Calculated properties

| crystal | system | method | remark | Arrhenius activation energy of the reaction from the adsorbed state (250 °C) [eV] | log10 of the rate constant of the reaction from the adsorbed state in s⁻¹ (250 °C) | log10 of the reverse rate constant in s⁻¹ (250 °C) | log10 of the reaction probability per collision (250 °C) |
|---|---|---|---|---|---|---|---|
| amorphous SiO2 film surface with an areal OH density of 4.1/nm² | reaction O-H* + PH3 → O-PH2* + H2, 1.45 nm² cell, gas at 10 Pa | transition-state theory on HSE06-D3(BJ)//r2SCAN+rVV10 | r2SCAN+rVV10 missed its lab check on sticking probabilities; one patch of a glass that a learned potential made; the slab has a lower form | 2.92 | -17.1 | -12.7 | -27.6 |